Q: What does r2SCAN meta-GGA give for LiYbAlF₆ [P3̄1c]?
A: The formation enthalpy is -3.78 eV atom⁻¹.